At the TM level, substitutional iridium on the palladium site (IrPd) in Cs2 Pd1 Sb2 (C2/c) (substituted fraction x = 1/6) (remark: doubtful: it includes the strain energy of another functional's geometry) shows a substitution energy E_sub of 1.67 eV.